Compound; System; Method; Remark; Free-surface segregation energy from a substitutional site in bulk CuAl2 (negative if bound), solute on the CuAl2 fracture surface [eV]
Ru_Al at the coincidence-site-lattice interface between Al-terminated θ-CuAl2(001) and Ta-terminated WC-type TaN(0001); solute coverage 1 atom per 1.08 nm², 3:15 coincidence cell, 15° rotation, TaN strained 0.1% and -3.7%; r²SCAN; "not checked against measurements; an idealized interface, with no sites tried inside the TaN; the host has moments that may be an artifact; the conductor would break within itself first; the fracture surfaces are metastable"; -2.09